| formula | method | remark | result |
|---|---|---|---|
| film of BaAg2(112) on Sr3BiN(110), fit 2 | r2SCAN+rVV10 | this method failed a lab check: work of separation | separation work 1.12 J m-2 |
| film of TaAs(101) on BaTe2(101), fit 4 | r2SCAN+rVV10 | this method failed a lab check: work of separation | separation work 2.24 J m-2 |
| Pm-3m ScPt3(100) on I4/mmm Ca4P2O(001) | r2SCAN+rVV10 | this method failed a lab check: work of separation | separation work 1.90 J m-2 |
| film of Na(110) on Dy2O3(110) | r2SCAN+rVV10 | this method failed a lab check: work of separation | separation work 0.741 J m-2 |
| film of HfSe3(001) on CaMnO3(001) | r2SCAN+rVV10 | - | separation work 0.429 J m-2; shortest interatomic distance across the interface 3.27 Å; interfacial dipole -0.292 eV |
| Cm AlGa3N4(010) [wurtzite (11-20)] on Pmc21 InGaN2(010) [wurtzite (10-10)] | r2SCAN+rVV10 | - | separation work 2.03 J m-2; shortest interatomic distance across the interface 1.55 Å; interfacial dipole -0.390 eV |
| Pm-3m NbRh3(111) on C2/m In2Si2O7(110) | r2SCAN+rVV10 | this method failed a lab check: work of separation | separation work 2.07 J m-2 |
| film of Al(110) on MgGeP2(100), fit 3 | r2SCAN+rVV10 | this method failed a lab check: work of separation | separation work 1.41 J m-2 |
| film of TiSe(10-10) on ScPt3(110) | r2SCAN+rVV10 | - | separation work 2.66 J m-2; shortest interatomic distance across the interface 2.41 Å; work function difference (TiSe minus ScPt3) -0.875 eV |
| film of CsPbF3(110) on BeO(11-20) | r2SCAN+rVV10 | - | separation work 0.807 J m-2; shortest interatomic distance across the interface 1.58 Å; interfacial dipole -1.30 eV |
| film of LiTl(110) on Ta2Ni(110), fit 2 | r2SCAN+rVV10 | - | separation work 2.63 J m-2; shortest interatomic distance across the interface 2.80 Å; work function difference (LiTl minus Ta2Ni) -0.331 eV |
| I41/amd YSi2(103) on P63/mmc Ti(10-10) | r2SCAN+rVV10 | - | separation work 3.41 J m-2; shortest interatomic distance across the interface 2.48 Å; work function difference (YSi2 minus Ti) 0.327 eV |